Calculations on the (110) surface of cubic boron phosphide (slab thickness = 16.0 Å) with GGA-PBEsol yield an ionisation energy of 5.5 eV. Calculations on the (110) surface of AlN (aluminum nitride) (Fm-3m) (slab thickness = 21.5 Å) with GGA-PBEsol yield a surface energy per unit area of 3.4 J m-2. With PET-MAD-S 1.6 (machine-learned potential), we obtain for the (010) surface of orthorhombic molybdenum digermanide (slab thickness = 6.9 Å) a surface energy per unit area of 1.9 J m-2. Calculations on the (0001) surface of Fe2O3 (ferric oxide) (R-3c) (slab thickness = 6.6 Å) with GGA-PBEsol (remark: doubtful) yield an average nearest-neighbor distance of 1.847 Å and a minimum interatomic distance of 1.813 Å. With GGA-PBEsol, we obtain for the (010) surface of Bi2Ba2O2Se3 (C2/m) (slab thickness = 8.3 Å) an average nearest-neighbor distance of 2.399 Å, an extent of the slab's atomic coordinates along the surface normal of 6.455 Å and a minimum interatomic distance of 2.072 Å. Calculations on the (11-20) surface of w-BN (P63mc) (3.8 Å film) with GGA-PBE yield an electron affinity χ of 4.0 eV. In the lab, BN (cubic, F-43m) shows an electron affinity of -0.3 eV. With GGA-PBE, we obtain for a v_S^0 center (site 1 of 3) in ordered GaSe0.25S0.75 (P3m1) (32-atom simulation cell, -0.8% equibiaxial strain parallel to (0001)) a calculated maximum bandgap in the neighbourhood of the Fermi energy of 0.499 eV and a calculated gap between the highest occupied and lowest unoccupied levels of 0.499 eV. Calculations on MgSc3In3HfO12 (C2) with GGA-PBE yield a heat of formation of -2.5 eV/atom. With GGA-PBE, we obtain for AlGa2Y2N5 (Cm) an electron effective mass of 0.81 mₑ. With LDA, we obtain for ordered WSi1.5Ge0.5 (Amm2) a calculated energy band gap of 0.0 eV. With GGA-PBEsol, we obtain for La2CCl (R-3m) a DOS within ~0.4 eV of E_F of 0.364 states/eV per atom. With LDA, we obtain for ordered In0.5AlGa0.5O3 (R3) an electron effective mass of 0.29 mₑ. Calculations on the (101) surface of beta-Cu2HgI4 (I-42m) (10.8 Å film) with LDA yield an electron affinity χ of 3.9 eV. With r²SCAN+rVV10, we obtain for rhombohedral graphite (C) (R-3m) a calculated gap between the highest occupied and lowest unoccupied levels of 0.122 eV. With HSE, we obtain for the (11-20) surface of ordered Hg0.5Cd0.5Se0.5Te0.5 (R3m) (slab thickness = 4.6 Å) an electron affinity χ of 3.6 eV. With MS2, we obtain for the (110) surface of NbP (I41md) (4.7 Å film) (remark: doubtful: it includes the strain energy of another functional's geometry) a surface energy per unit area of 2.1 J m-2.